DFT results

Task: estimate the r2SCAN result for Na8Li(CN2)3(N3)3 (space group P4/mmm).
Answer: cell volume per atom 13.1 Å^3/atom

Q: What does r²SCAN+rVV10 give for 2H-tungsten diselenide (space group P63/mmc)?
A: The shear elastic modulus is 28 GPa and the Young's modulus (Y) is 72 GPa.
Experiment gives WSe2 (P63/mmc) a Young's modulus of 258.6 GPa (monolayer).

Q: What does perturbation theory (r²SCAN) give for K4ZnGa12P10 (space group I-43m) (temperature: 900, bands: hse06, carriers: electrons, doping: 19)?
A: The high-frequency dielectric constant used as input to AMSET is 10.9.

Task: estimate the r²SCAN+rVV10 result for KBeAlAs2 (space group I-4m2).
Answer: formation enthalpy -0.60 eV atom⁻¹